First-principles data

At the rev-vdW-DF2 level, parallel bilayer GaSe with AbbA BccB stacking (at -2% biaxial strain, sites lettered from the bottom, anions in capitals) (remark: not checked against measurements) shows an electrostatic potential difference (vacuum above minus vacuum below) of -24.8 mV, a wavenumber of the rigid-layer shear mode of 12.7 cm-1, an interlayer breathing mode of rigid layers of 24.5 cm-1 and a site-averaged interlayer electrostatic potential difference φ_upper − φ_lower of -24.8 mV.
At the TASK on r2SCAN geometries level, ZnO (P63mc) with As on 6.25% of the Zn sites (2.6×10²¹ cm⁻³) (periodic array of neutral dopants, at the undoped r2SCAN lattice, site symmetry m, no spin-orbit coupling) (remark: the same calculation in HSE06 missed its lab check) shows a Burstein–Moss shift of the undoped host at the same electron concentration in the rigid-band approximation of 1.948 eV, an optical mass m_opt of the unperturbed host bands filled to the same electron concentration of 0.559 mₑ and an unscreened plasma energy of the undoped host in the rigid-band approximation at the same electron concentration of 2.55 eV.
According to r2SCAN on r2SCAN+rVV10 geometries, an O atom (in C4H10AlO2; bonded to C and Al; one of 2 alike) of the adsorbed product of the step O-AlMe(OiPr)* + H2O2 → O-Al(OMe)(OiPr)* + H2O (earlier: AlMe2(OiPr) monomer binds at O-H and loses Me as CH4) on hydroxylated α-Al2O3(0001) surface with 15.3 bridging OH groups per nm² (coverage 0.73 per nm²) (remark: the product may have lower forms) has an initial-state Bader charge of O (no core hole) of -1.39 e, an O Bader charge (core-hole state, incl. hole charge) of -0.76 e and an increase in the adsorbate's Bader electron population with the core hole (an overestimate of the charge transfer) of 0.11.
At the PBEsol ΔSCF on r2SCAN+rVV10 geometries level, an N atom (in C2CoNO3; bonded to O and Co) of the adsorbed product of the step Co(CO)3(NO) → Co(CO)2(NO)* + CO on α-cristobalite SiO2(101) with 4.9 single silanols per nm² (coverage 0.61 per nm²) (remark: its lab check passed, but had no case like this; the product may have lower forms) shows a N 1s core ionization energy (relative to the vacuum level of the surface with no adsorbate, calibrated using one experimental peak) of 407.22 eV.